Calculated properties

compound  space group  system  method  result
AlAsO3  P6322  -  r2SCAN+rVV10  net spin moment 0.00 μ_B/atom
Sn₁₅HgCa₁₆O₄₈  R3, #146  -  B3LYP  theoretical band gap 2.32 eV
CuSi₂P₃  Cc, #9  -  HSE06  cell volume per atom 17.9 A^3/atom
WYB₄  Pbam, #55  -  G₀W₀@r2SCAN  theoretical G0W0 band gap 0.39 eV
Hf2Zr2C3  C2/m  -  r²SCAN  shear modulus of elasticity 135 GPa; E 325 GPa
HfGdLa₂O₅N  Cmc2₁, #36  -  r²SCAN  incompressibility 132 GPa
Nb₁₀O₂₃  P1̄, #2  -  r²SCAN  cell volume per atom 13.8 A^3/atom
Sc₃BaS₄  I4/mmm, #139  spin-paired calculation  r²SCAN  cell volume per atom 21.5 A^3/atom